the transition state of the gas-phase reaction Ru(C2H5)Cp(CO)2 + Si(OH)3(Si(OH)3) → Ru(Si(OH)3)Cp(CO)2 + Si(OH)3(CH2CH3), singlet path; second reactant: a molecular model of an oxygen vacancy, which is an Si-Si bond; surface modeled: silica | ωB97X-D3(BJ) | d(Ru–C) of the breaking bond: 3.04 Å | MBO(Ru–C) for the breaking bond: 0.10 | breaking-bond distance r(Si–Si): 2.52 Å | Mayer bond order for the silicon–silicon bond being cleaved: 0.80 | interatomic distance R(Ru-Si) of the incipient bond: 3.55 Å | forming-bond Ru-Si Mayer BO: 0.10
gas-phase reaction Ru(C2H5)Cp(CO)2 + SiH(CH3)3 → RuHCp(CO)2 + Si(CH2CH3)(CH3)3 | ωB97X-D3(BJ) | r(Ru–C) of the reacting bond in the first reactant: 2.13 Å | MBO(Ru–C) for the reacting bond in the first reactant: 0.91 | q_Hirshfeld(Ru) in the first reactant: 0.33 e | length of the reacting Si–H bond in the second reactant: 1.49 Å | second-reactant Mayer bond order for the Si–H bond that undergoes reaction: 0.94 | Hirshfeld charge at the Si center of the second reactant: 0.36 e
Mo (Im-3m), Ru-C pair (Ru on Mo's site and interstitial C), 108-site supercell | r2SCAN meta-GGA | Ru–C distance in the lowest-energy configuration found: 1.92 Å